Simulation summary

NbSSe (No. 156)
functional: DFT (LDA)
remark: doubtful
density of states within about 0.4 eV of the Fermi energy: 0.703 states/eV per atom